Crystal & Symmetry & System & Functional & Remark & Result \\
\hline
2H-MoS2 & P63/mmc & interstitial As & r2SCAN+rVV10 with HSE06 band edges & a lower state may be missing; such peaks were too low in GaN & peak photon energy emitted if hole capture by the 0 charge state is radiative 0.74 eV \\
gas-phase reaction Al(N(CH3)2)2(EtCp) → Al(cyclo[C(CHCH3)CHCHCHCH])(N(CH3)2) + HN(CH3)2 & - & - & PBE0-D3(BJ) & the same calculation in ωB97M-V missed its lab check on main-group barriers; the saddle lies below the separated products & transition-state enthalpy relative to reactants at 298 K, one step 132.5 kJ mol⁻¹; S(TS) − S(reactants) at 298 K and 1 bar, single step -9 J/(mol K) \\
ZB InP & - & Sb_In, charge +2, no free-carrier scattering, 1e20 defects/cm³ & PBEsol (partly with r2SCAN force constants) + T-matrix and Boltzmann transport & the same calculation in r2SCAN missed its lab check on dopants that give free carriers; the defect's scattering is probably a little low & drop in κ_lat at room temperature 35 %; excess thermal resistivity at room temperature 11 m K/kW \\
gaseous MoCl2(PMe3)2⁻ & - & doublet, anion of: dichlorobis(trimethylphosphine)molybdenum & r2SCAN-D4//ωB97X-D3(BJ) & a ground state's spin is unsure & ΔE_elec (quartet − doublet) 0.06 eV \\
gas-phase ion-pair formation e⁻ + MgMe(OH) → Mg(OH)⁺ + CH3⁻ + e⁻ & - & - & ωB97M-V//ωB97X-D3(BJ) & not checked against measurements & reaction threshold energy from thermochemistry at 0 K 10.12 eV \\
O-terminated TiN(111) with 1 ML O on the sites of the next N layer and H on 1/3 of the O atoms & - & bis(cyclopentadienyl)ruthenium adsorbed, 0.93 nm² cell & r2SCAN+rVV10 & not checked against measurements & E_ads of the molecule (negative = bound) -0.96 eV \\
OH-terminated amorphous Al2O3 (7.2 OH nm⁻²) & - & inhibitor layer of acetic acid (bound by AcOH + OH* → C2H3O2* + H2O), 1.11 nm² cell, 0.9 molecules per nm² & r2SCAN+rVV10 & one patch of a glass that a learned potential made; the slab has a lower form & mean d(O-Al) of the bonds to the surface 1.99 Å; mean Bader charge summed over the atoms of a molecule's largest adsorbed fragment -0.90 e; change in surface dipole moment per simulation cell from the uninhibited surface (positive when its positive end faces outward) 0.40 e Å \\
pristine Cu2O(111) & - & - & PBEsol ΔSCF on r2SCAN+rVV10 geometries & its lab check passed, but had no case like this; another termination may be more stable; the surface is metastable, as it has a lower form; its calibration, in a metal, may not carry over & bulk-like Cu 2p3/2 binding energy at about 4 Å depth (vacuum-level reference, calibrated using one measured line) 937.40 eV \\
unsaturated Si bond with three Si back-bonds near the SiO2/Si0.75Ge0.25(001) interface, Si0.75Ge0.25 being strained to Si & - & 0.8 Å into the Si0.75Ge0.25 from interface 2, total charge 0, reaction: Si• + NH3 → Si-NH2 + H & HSE06 + transition-state theory with a kT/h prefactor & one path at one site in one model; the bonds that change differ from those named; the released atom ends up bonded, not free; not checked against measurements & decadic logarithm of the forward rate constant in 1/s, corrected for zero-point energy, at 125 °C -6.8; decadic logarithm of the forward rate constant in 1/s, corrected for zero-point energy, at 400 °C 1.5 \\
loss of one H atom from adsorbed SiHF2 to the surface, forming SiF2* and H*, on Si-terminated NiSi2(111) & - & - & rev-vdW-DF2 & this method missed its lab check & intrinsic activation energy of the surface step, from the adsorbed reactant 0.87 eV \\
gaseous IrI2 & - & - & PBE0-D3(BJ) & spin-orbit coupling is treated only roughly & EBS(MS = 1/2) − E(S = 3/2) 49.4 kJ mol⁻¹ \\
Σ9 (552)/(-1-12)[1-10] asymmetric tilt grain boundary in CsCl-type IrAl & - & - & r2SCAN & - & radius of the largest sphere that contains no nucleus 2.15 Å \\
RhSi & Pnma & Rh_Si & RPBE + dilute-defect thermodynamics & not checked against measurements & effective defect formation energy in the stoichiometric compound at low temperature 3.06 eV \\
beta-MoSi2 & P6_222 & Zn_i, with the pure elements as reservoirs & r2SCAN with HSE06 band edges & an unsure finite-size correction; a lower state may be missing; not checked against measurements & formation energy (EF = Eg/2) 5.94 eV; most stable charge state with the Fermi level at midgap 2 e \\
silicon nitride wet-etch step in which aqueous HF with acetic acid breaks the Si-N bond of the model cluster Si(OH)3-NH2 & - & 3 further explicit waters, etchant at 1 mol/L, its parts already together, associative path & LC-ωPBE-D3(BJ)/SMD//B3LYP-D4 & this method missed its lab check; the change with temperature is unreliable; ωB97M-V's Si-N barriers are far below those from measured etch rates & log10 of the reaction rate per bond in 1/s from the Eyring equation at 80 °C with the preassociated etchant complex at 1 M 10.1 \\
OH-terminated amorphous SiO2 (4.1 OH nm⁻²) & - & reaction O-H* + AlMe2(OiPr) → O-AlMe2* + iPrOH (AlMe2(OiPr) = isopropoxodimethylaluminium) at a full inhibitor layer of bis(dimethylamino)dimethylsilane (bound by SiMe2(NMe2)2 + H* → SiC4H12N* + C2H7N; 2.1 per nm²), less one molecule per cell,, 1.45 nm² cell, gas at 10 Pa & transition-state theory on rev-vdW-DF2//r2SCAN+rVV10 & not checked against measurements; one patch of a glass that a learned potential made; the reference layer relaxed to a lower form; the slab has a lower form; with estimated vibrations & Arrhenius activation energy for reaction from the adsorbed state (250 °C) 0.72 eV; log10[k(250 °C)/s⁻¹] for the adsorbed precursor state reacting 6.1; log10 of the backward rate constant (s⁻¹) at 250 °C 6.0; Arrhenius activation energy for desorption of the gaseous product at 250 °C 1.20 eV; 250 °C desorption rate constant of the gaseous product, as log10(k/s⁻¹) 5.4; log10 of the reactive uptake coefficient at 250 °C -0.9 \\
dissociative attachment (e + LiF → Li⁻ + F, gas phase) & - & - & PBE0-D3(BJ)//ωB97X-D3(BJ) & not checked against measurements & reaction threshold energy from thermochemistry at 0 K 5.12 eV \\
gaseous MoHF3 & - & - & PBE0-D3(BJ) & - & d(Mo-H), centre to ligand 1.654 Å; d(Mo-F), centre to ligand 1.842 Å; q_IAO of the central Mo 1.56 e; Bader partial charge on the Mo centre 2.15 e \\
hydroxylated monoclinic ZrO2(-111), with 4.5 bridging OH per nm² & - & reaction O-H* + SiMe2(NMe2)2 → O-SiMe2(NMe2)* + HNMe2 (SiMe2(NMe2)2 = bis(dimethylamino)dimethylsilane), 1.33 nm² cell & r2SCAN+rVV10 & - & Bader partial charge on the reacting O atom in the transition-state structure -1.31 e; Bader partial charge on the reacting H atom in the transition-state structure 0.51 e; Bader partial charge on the reacting Si atom in the transition-state structure 3.02 e; Bader partial charge on the reacting N atom in the transition-state structure -1.38 e \\
zircon-type HfSiO4 & - & P_Si–H_i pair, charge 0, Cs symmetry, local vibrational mode: the 2nd highest of 6, a bend or wag of H across its bond to P & PBEsol at r2SCAN's lattice & - & harmonic vibrational wavenumber 1433 1/cm \\
an isolated pair of neutral Br and Cs atoms & - & lowest electronic state found, spin-unrestricted & scalar-relativistic ωB97M-V & unlike r2SCAN's & Nα − Nβ at R = 1.4 Å 0.00 \\
monoclinic β polymorph of Ga2O3 (C2/m) with Ga-site Ti doping (site fraction 4.17%, dopant density 1.6×10²¹/cm³) & - & periodic array of neutral dopants, site beside 6 O, at the undoped r2SCAN lattice, site symmetry m, no spin-orbit coupling & HSE06 on r2SCAN geometries & not checked against measurements & computed mean energy of the majority-spin Ti d level in the gap (above the valence band edge) 3.05 eV; computed bottom of the majority-spin Ti d level in the gap (above the valence band edge) 3.03 eV; computed top of the majority-spin Ti d level in the gap (above the valence band edge) 3.08 eV; filling of the majority-spin Ti d level in the gap 100 %; share on Ti of the majority-spin Ti d level in the gap 88 % \\
(Ca, Si)-codoped w-AlN with Ca on 16.7% and Si on 16.7% of cation sites & - & stress-free, one quasi-random Al32Ca8Si8N48 cell, uniform polarization reversal through the layered hexagonal structure & r2SCAN+rVV10 & this method missed its lab check; real films switch at far lower fields & intrinsic coercive field from the maximum slope of the switching path, forward 38.0 MV/cm; homogeneous-switching coercive field from the path's steepest slope, backward 38.7 MV/cm \\
Pb2ZrTiO6 & R3m & S_O, on the 9b site with 1 Ti + 1 Zr neighbours at a mean 2.05 Å & DD-RSH-CAM & - & nearest-neighbour distance dNN of S (neighbour: O), charge +6 1.49 Å; S dopant offset from the lattice site at q = +6 2.11 Å; nearest-neighbour distance dNN of S (neighbour: Ti), charge 0 2.32 Å; S dopant offset from the lattice site at q = 0 0.19 Å \\